{"formula": "LiRb2SbCl6", "sg": "Fm-3m", "xc": "r2SCAN+SOC", "spin splitting of the valence band [meV]": 0.00, "k-linear spin-splitting coefficient of the valence band [eV Å]": 0.00, "spin splitting of the conduction band [meV]": 0.00, "CB spin-splitting coefficient α [eV Å]": 0.00}
{"formula": "GaLi3Cs2S4", "sg": "Ibam", "xc": "r2SCAN+SOC", "spin splitting of the valence band [meV]": 0.00, "k-linear spin-splitting coefficient of the valence band [eV Å]": 0.00, "spin splitting of the conduction band [meV]": 0.00, "CB spin-splitting coefficient α [eV Å]": 0.00}
{"formula": "Rb2H2Cl3F", "sg": "Fmm2", "xc": "r2SCAN+SOC", "spin splitting of the valence band [meV]": 0.00, "spin splitting of the conduction band [meV]": 0.00}
{"formula": "Al2MgO4", "sg": "P3m1", "xc": "r2SCAN+SOC", "spin splitting of the valence band [meV]": 0.00, "spin splitting of the conduction band [meV]": 0.00}
{"formula": "scheelite-type VYO4", "xc": "r2SCAN+SOC", "spin splitting of the valence band [meV]": 0.00, "k-linear spin-splitting coefficient of the valence band [eV Å]": 0.00, "spin splitting of the conduction band [meV]": 0.00, "CB spin-splitting coefficient α [eV Å]": 0.00}
{"formula": "MgCe2N2Se2", "sg": "C2/m", "xc": "r2SCAN+SOC", "spin splitting of the valence band [meV]": 0.00, "k-linear spin-splitting coefficient of the valence band [eV Å]": 0.00, "spin splitting of the conduction band [meV]": 0.00, "CB spin-splitting coefficient α [eV Å]": 0.00}
{"formula": "Be2(BO3)(OH)·H2O", "sg": "Cc", "xc": "r2SCAN+SOC", "spin splitting of the valence band [meV]": 0.00, "spin splitting of the conduction band [meV]": 0.00}
{"formula": "Ag3Y3TeS8", "sg": "R-3m", "xc": "r2SCAN+SOC", "spin splitting of the valence band [meV]": 0.00, "k-linear spin-splitting coefficient of the valence band [eV Å]": 0.00, "spin splitting of the conduction band [meV]": 0.00, "CB spin-splitting coefficient α [eV Å]": 0.00}
{"formula": "LaInS3", "sg": "P21/m", "xc": "r2SCAN+SOC", "spin splitting of the valence band [meV]": 0.00, "k-linear spin-splitting coefficient of the valence band [eV Å]": 0.00, "spin splitting of the conduction band [meV]": 0.00, "CB spin-splitting coefficient α [eV Å]": 0.00}
{"formula": "RhSeBr", "sg": "P2_1/m", "xc": "r2SCAN+SOC", "spin splitting of the valence band [meV]": 0.00, "k-linear spin-splitting coefficient of the valence band [eV Å]": 0.00, "spin splitting of the conduction band [meV]": 0.00, "CB spin-splitting coefficient α [eV Å]": 0.00}
{"formula": "C16H16N2OS", "sg": "P-1", "xc": "r2SCAN+SOC", "spin splitting of the valence band [meV]": 0.00, "k-linear spin-splitting coefficient of the valence band [eV Å]": 0.00, "spin splitting of the conduction band [meV]": 0.00, "CB spin-splitting coefficient α [eV Å]": 0.00}
{"formula": "LiH2As3O9", "sg": "P2_1/c", "xc": "r2SCAN+SOC", "spin splitting of the valence band [meV]": 0.00, "k-linear spin-splitting coefficient of the valence band [eV Å]": 0.00, "spin splitting of the conduction band [meV]": 0.00, "CB spin-splitting coefficient α [eV Å]": 0.00}
{"formula": "K3Fr2H5", "sg": "C2/m", "xc": "r2SCAN+SOC", "spin splitting of the valence band [meV]": 0.00, "k-linear spin-splitting coefficient of the valence band [eV Å]": 0.00, "spin splitting of the conduction band [meV]": 0.00, "CB spin-splitting coefficient α [eV Å]": 0.00}
{"formula": "Hf2NaK3O6", "sg": "C2/m", "xc": "r2SCAN+SOC", "spin splitting of the valence band [meV]": 0.00, "k-linear spin-splitting coefficient of the valence band [eV Å]": 0.00, "spin splitting of the conduction band [meV]": 0.00, "CB spin-splitting coefficient α [eV Å]": 0.00}
{"formula": "CdBi2O4", "sg": "I4_1/amd", "xc": "r2SCAN+SOC", "spin splitting of the valence band [meV]": 0.00, "k-linear spin-splitting coefficient of the valence band [eV Å]": 0.00, "spin splitting of the conduction band [meV]": 0.00, "CB spin-splitting coefficient α [eV Å]": 0.00}
{"formula": "HgLi6I8", "sg": "Fm-3m", "xc": "r2SCAN+SOC", "spin splitting of the valence band [meV]": 0.00, "k-linear spin-splitting coefficient of the valence band [eV Å]": 0.00, "spin splitting of the conduction band [meV]": 0.00, "CB spin-splitting coefficient α [eV Å]": 0.00}
{"formula": "parsonsite (Pb2UO10P2)", "xc": "r2SCAN+SOC", "spin splitting of the valence band [meV]": 0.00, "k-linear spin-splitting coefficient of the valence band [eV Å]": 0.00, "spin splitting of the conduction band [meV]": 0.00, "CB spin-splitting coefficient α [eV Å]": 0.00}
{"formula": "Na2Sb5O3(SCN)2F9", "sg": "P-1", "xc": "r2SCAN+SOC", "spin splitting of the valence band [meV]": 0.00, "k-linear spin-splitting coefficient of the valence band [eV Å]": 0.00, "spin splitting of the conduction band [meV]": 0.00, "CB spin-splitting coefficient α [eV Å]": 0.00}
{"formula": "SrBiO4B", "sg": "P2_1/c", "xc": "r2SCAN+SOC", "spin splitting of the valence band [meV]": 0.00, "k-linear spin-splitting coefficient of the valence band [eV Å]": 0.00, "spin splitting of the conduction band [meV]": 0.00, "CB spin-splitting coefficient α [eV Å]": 0.00}
{"formula": "C9H15BN8", "sg": "P-1", "xc": "r2SCAN+SOC", "spin splitting of the valence band [meV]": 0.00, "k-linear spin-splitting coefficient of the valence band [eV Å]": 0.00, "spin splitting of the conduction band [meV]": 0.00, "CB spin-splitting coefficient α [eV Å]": 0.00}
{"formula": "Se2Cl2", "sg": "P21/c", "xc": "r2SCAN+SOC", "spin splitting of the valence band [meV]": 0.00, "k-linear spin-splitting coefficient of the valence band [eV Å]": 0.00, "spin splitting of the conduction band [meV]": 0.00, "CB spin-splitting coefficient α [eV Å]": 0.00}
{"formula": "HfCu2S3", "sg": "P2_1/m", "xc": "r2SCAN+SOC", "spin splitting of the valence band [meV]": 0.00, "k-linear spin-splitting coefficient of the valence band [eV Å]": 0.00, "spin splitting of the conduction band [meV]": 0.00, "CB spin-splitting coefficient α [eV Å]": 0.00}
{"formula": "BaFr2P2O6", "sg": "R-3m", "xc": "r2SCAN+SOC", "spin splitting of the valence band [meV]": 0.00, "k-linear spin-splitting coefficient of the valence band [eV Å]": 0.00, "spin splitting of the conduction band [meV]": 0.00, "CB spin-splitting coefficient α [eV Å]": 0.00}
{"formula": "C4H8N6O2", "sg": "P2_1/c", "xc": "r2SCAN+SOC", "spin splitting of the valence band [meV]": 0.00, "k-linear spin-splitting coefficient of the valence band [eV Å]": 0.00, "spin splitting of the conduction band [meV]": 0.00, "CB spin-splitting coefficient α [eV Å]": 0.00}